HSE06 gives Co on W's site beside O on Se's site in free-standing monolayer 2H-WSe2 a stable charge state at midgap Fermi level of 0.00 e, a highest thermodynamically stable charge state of 1 e and a minimum stable charge state of -1 e.

r²SCAN gives antipolar orthorhombic (Pbca) Hf0.5Zr0.5O2 with N on 3.12% of the anion sites and compensating vacancies on 1.56% of the O sites (clamped to the polar phase's (001) plane at 0% biaxial strain, in its own lowest orientation, one quasi-random Hf16Zr16O61N2 cell) (remark: not checked against measurements) a shortest lattice parameter of the pseudocubic cell of 5.053 Å, an intermediate pseudocubic lattice parameter of 5.088 Å and a max(a_pc, b_pc, c_pc) of 5.262 Å.